{"formula": "B1 MgO", "case": "Hg dopant on a Mg site (Hg_Mg), charge +1, spin 1/2, about D4h symmetry, nucleus: Mg with 6 O at 2.06 to 2.14 Å, 3.03 Å from the atom with the most spin, mean of 4 alike", "xc": "PBEsol on HSE06 geometries", "remark": "the isotropic part lacks core polarization", "A_iso(²⁵Mg) [MHz]": 0.94, "b(²⁵Mg) = (A∥ − a)/2 [MHz]": 0.08}
{"formula": "4H-SiC", "case": "Al–F defect pair (Al_Si–Fᵢ), h configuration on the Si sublattice, M(q = 0) = 0 μ_B, M(q = -1) = 1 μ_B, with the q = 0 state metastable", "xc": "r²SCAN", "remark": "one charge is never the lowest (negative U)", "configuration-coordinate difference ΔQ between the q = 0 and q = -1 equilibrium geometries [amu^½ Å]": 7.18, "largest atomic displacement between the 0 and -1 charge states [Å]": 1.48}
{"formula": "amorphous multicomponent oxide with In, Ga and Zn cations in a mole ratio of 2:3:1", "case": "Ga atom (neighbours O at 1.83, 1.90, 1.90, 1.98 and 2.02 Å; nearest metal Ga at 2.77 Å; 2.55 Å from the defect) at interstitial H (charge +1; as a hydroxyl; nearest metals Ga at 2.5 Å, Ga at 2.6 Å, Ga at 2.6 Å, Zn at 2.7 Å and In at 2.8 Å)", "xc": "LAK on r2SCAN geometries", "remark": "such values missed their lab check; a learned potential made the glass", "⁷¹Ga quadrupole coupling constant (C_Q) [MHz]": -4.9, "EFG tensor asymmetry": 0.52}
{"formula": "Co", "sg": "P6₃/mmc", "case": "ledge along [0001] on the (101̄0)-oriented surface, (61̄5̄0) vicinal slab, no reconstruction, step height 1 layer, terrace width 13.5 Å, short first interlayer spacing on the terrace, lowest-energy step-edge termination (PBEsol), minimum coordination number 7 at Co", "xc": "r2SCAN+rVV10 on rescaled PBEsol geometries", "remark": "such dipoles came out smaller than the few measured ones", "step dipole moment per repeat unit (positive when it reduces the work function) [D]": 0.144}
{"formula": "Ge(100)-(2×1), with one H on each dimer atom", "case": "surface Ge atom (bonded to H and 2 Ge, and to O of the adsorbate; 0.1 Å above the adsorbate-free surface's top heavy atom; one of 2 alike) beside reacted O2 (inserted into a surface Ge-Ge bond), coverage 0.78 per nm²", "xc": "PBEsol ΔSCF on r2SCAN+rVV10 geometries", "remark": "a 3p hole stands in for the 3d one; other products may be lower", "Ge 3d5/2 BE (vs. E_vac of the adsorbate-free surface, one-point calibration to experiment) [eV]": 34.30, "Ge 3d5/2 chemical shift referenced to the substrate's own Ge 3d5/2 line [eV]": 0.60}
{"formula": "amorphous In-Ga-O with In:Ga = 3:1", "case": "O atom (neighbours Ga at 1.85 Å (which has 4 O), In at 2.10 Å (6 O), In at 2.24 Å (6 O)), melt-quench model no. 5, without defects, 1 eV smearing, energy calibration from the experimental ZnO peak position", "xc": "r2SCAN with half a core hole", "remark": "not checked against measurements; a learned potential made the glass", "O K-edge absorption cross section at the 1st of 4 peaks [Mb]": 1.22, "absolute height of the 2nd of 4 peaks in the oxygen K-edge absorption spectrum [Mb]": 0.92, "O K-edge XANES intensity at the top of peak 3 of 4 (as a cross section) [Mb]": 0.76, "oxygen K-edge X-ray absorption cross section at peak 4 of 4 [Mb]": 0.36}
{"formula": "α-cristobalite SiO₂(101) with a single-silanol density of 4.9 nm⁻²", "case": "band of the torsion of OH bonded to Si (one mode per cell) at the reacting site before the step Zn-O-H* + Hf(NMe2)4 → Zn-O-Hf(NMe2)3* + HNMe2 (earlier: ZnMe2 binds at O-H and loses Me as CH4, then H2O replaces the grafted group's Me with OH, releasing CH4), 1.6 nm² supercell", "xc": "r2SCAN+rVV10", "remark": "such values missed their lab check in r2SCAN+rVV10", "wave number (harmonic) [1/cm]": 962}
{"formula": "gas-phase ion-pair formation e⁻ + Cu(dmae)2 → Cu(dmae)⁻ + dmae⁺ (rearranged) + e⁻", "case": "dmae: 2-dimethylaminoethoxo", "xc": "PBE0-D3(BJ)//ωB97X-D3(BJ)", "remark": "not checked against measurements", "thermochemical threshold at 0 K [eV]": 7.98}
{"formula": "β-Ga2O3", "sg": "C2/m", "case": "vacancy of Ga next to interstitial H, on the Ga site with 4 O neighbours at a mean 1.84 Å, net spin 1 μB at charge -1 and 0 μB at charge -2, in a metastable form at charge -2", "xc": "HISS", "remark": "the host also self-traps holes; from an extrapolated curve; such barriers missed their lab check, and real ones can be far lower", "classical activation energy for hole capture at charge -2, from the CC diagram [eV]": 0.48}
{"formula": "CoCp2 adsorbed on bare monoclinic HfO2(001)", "case": "coverage 0.95 per nm², intact", "xc": "RPBE-D3//r2SCAN+rVV10", "remark": "not checked against measurements; partly dissociated, with a bond stretched by over 18%; the surface is metastable, as it has a lower form; a bond of the surface opens", "adsorption energy E_ads (negative = exothermic) [eV]": -0.36}
{"formula": "amorphous Ga-Zn-O with Ga:Zn = 1:5", "case": "O atom (bonded to 1 Ga and 2 Zn; 2.98 Å from the defect) (the higher in coupling of 2 such) at interstitial H (charge -1; as H on metal; nearest metals Zn at 1.7 Å, Zn at 1.8 Å, Zn at 2.8 Å, Zn at 3.3 Å and Zn at 3.4 Å)", "xc": "LAK on r2SCAN geometries", "remark": "such values missed their lab check; a learned potential made the glass; usually not the lowest form at this charge", "electric quadrupole coupling constant C_Q of the O-17 nucleus [MHz]": 4.91}
{"formula": "amorphous In-Zn-O with In:Zn = 1:3", "case": "O atom (bonded to 2 In and 2 Zn; 2.63 Å from the defect) at an O vacancy (charge +2; the missing O was bonded to 1 In and 3 Zn; nearest metals Zn at 2.4 Å, In at 2.4 Å, Zn at 2.5 Å, Zn at 2.7 Å and Zn at 2.9 Å)", "xc": "r²SCAN", "remark": "not checked against measurements; a learned potential made the glass; without the cell's charged background, about 0.2 eV higher per unit of positive charge; with the core hole its sign may differ", "initial-state O 1s core-level binding energy shift relative to the O average in the defect-free film [eV]": 0.40, "initial-state chemical shift of the O 1s XPS binding energy from the same atom's defect-free value [eV]": 0.56}